crystal, symmetry, system, functional, work function Φ [eV]
Pd4AuB(1 0 -1) slab, C2/m, -, r2SCAN meta-GGA, 4.48
Sc5O6, C2/m, (10-1) surface, r²SCAN+rVV10, 2.20
Fe6Co, R-3m, (10-10) surface, r2SCAN meta-GGA, 4.11
Ti2Ta4Nb5(0 1 1) slab, P-1, -, r2SCAN meta-GGA, 4.22
YZr4N4, C2/m, (31-2) surface, r2SCAN meta-GGA, 2.57
Zr4N(1 1 0) slab, Cmce, -, DFT (PBEsol), 3.51
V2C, Pbcn, (102) surface, DFT-LDA, 4.96
BaAuGa(4 0 1) slab, P2_13, -, r²SCAN+rVV10, 3.03